Calculated properties

Within r²SCAN+rVV10, PdTlBr3 [C2/c] is found to have an electron mass (at 12° from [10−1]) of 0.36 m_e, an electron mass (along b) of 0.70 m_e and an electron mass (at 12° from [101]) of 1.6 m_e.